DFT results

* ZrSeTe, sheet, -1.6% uniaxial strain in its plane, at right angles to a shortest lattice vector: DFT (PBEsol) density of states within about 0.2 eV of the Fermi energy 0.295 states/eV per atom, total energy per atom referenced to zero strain 1.412 meV per atom, uniaxial stress (tension positive) -0.682 N/m
* LaVZn2 (P4/mmm, No. 123): RPBE (remark: not the ground state; doubtful) density of states within about 0.2 eV of the Fermi energy 0.932 states/eV per atom
* Au3Ag5 (Pm, No. 6), +1% strain applied along the [100] axis: DFT (PBEsol) density of states within about 0.2 eV of the Fermi energy 0.284 states/eV per atom, total energy per atom referenced to zero strain 0.448 meV per atom, axial stress under uniaxial loading (tensile positive) 0.830 GPa
* Al3NbC4 (Cmmm, No. 65): r2SCAN+rVV10 density of states within about 0.2 eV of the Fermi energy 0.493 states/eV per atom